GGA-PBEsol predicts that the potassium magnesium scandium nitride KMgScN₂ (P4̄m2) (remark: without LO-TO splitting) has a highest phonon wavenumber at q = 0 (without LO–TO splitting) of 505 1/cm.
LAK predicts that an isolated sheet of MoSSe (remark: doubtful) has an electron affinity χ of 3.9 eV.
PBE+D3(BJ) gives the molybdenum platinum sulfide Mo₃PtS₈ (P6̄m2) an average volume per atom of 18 Å³/atom.
Experimentally, SiO2 (α-quartz, P3121) has a band gap of 8.9 eV. GGA-PBE gives SiO₂ (C2/c) a calculated VBM–CBM gap of 5.6 eV.
PBE0@PBE predicts that Zn₂SnSiO₆ (R3) (+2.4% biaxial strain in the (0001) plane, other dimensions held) has a calculated E_g (direct) of 4.709 eV.
GGA-PBE gives NbTaAl₆ intermetallic (C2/m) a near-Fermi-level density of states (DOS, window half-width ≈ 0.2 eV) of 0.141 states/eV per atom.
PBE+U predicts that Cu₄NBr (P4̄3m) has a harmonic average of the effective mass of holes over crystal directions of 0.916 m0.
GGA-PBEsol gives RuMoNi₆ intermetallic (P6̄m2) (at 2.5 GPa) a cell parameter a of 5.011 angstrom, a cell parameter along the c axis of 4.119 angstrom, a calculated density of 10.18 g cm⁻³, a mean nearest-neighbour distance of 2.498 angstrom and an average distance from the Ru site to its 12 nearest neighbors of 2.511 angstrom.
r²SCAN gives MnBN₂ (P6̄m2) a total density of states (TDOS) at E_F of 0.163 states/eV per atom and a mean carrier speed at the Fermi energy of 0.823 10⁵ m/s.
GGA-PBE gives Ag3CuIn8 (C222) (-2.4% uniaxial strain along [100]) a calculated VBM–CBM gap of 0.0 eV.
GGA-PBE gives MgCdZnS3 (P3m1) a lowest zone-centre optic mode frequency (negative when imaginary) of 44.31 1/cm, an average ε_∞ of 5.277 and a long-wavelength refractive index n_∞ averaged over polarisation directions of 2.297.
PBE+U gives the europium cobalt tantalum oxide Eu₃CoTa₂O₉ (P3̄m1) a magnetic moment of 1.6 μB per atom.
r²SCAN gives the cesium lithium tantalum oxide CsLiTa₂O₆ (R3m) (remark: doubtful: it includes the strain energy of another functional's geometry) an E_form of -2.7 eV per atom.
Measurements on Mg0.5Zn0.5O (alloy) find a band gap of 4.5 eV (film, metastable solid solution). revTPSS gives MgZnO2 (Pmn21) (+1% biaxial strain in the (001) plane, other dimensions held) a calculated VBM–CBM gap of 1.7 eV.
In experiments on Ge (Fd-3m), the shear modulus is 52 GPa (diamond cubic, 300 K, square root of c44(c11-c12)/2 from single-crystal constants), the Young's modulus is 138 GPa, the C11 is 128.53 GPa (single crystal, 293 K, high purity), the C12 is 48.2 GPa (single crystal) and the C44 is 67 GPa (diamond, single crystal). r²SCAN predicts that diamond-cubic Ge (Fd3̄m) has a modulus of rigidity (Hill average) of 54.93 GPa, a Young's modulus (Voigt–Reuss–Hill average) of 131.8 GPa, a c11 of 127.3 GPa, a c12 of 45.91 GPa and a c44 of 67.14 GPa.
LAK gives the manganese hafnium titanium oxide Mn₂HfTiO₆ (R3) (remark: doubtful: it includes the strain energy of another functional's geometry) an E_form of -3.0 eV per atom.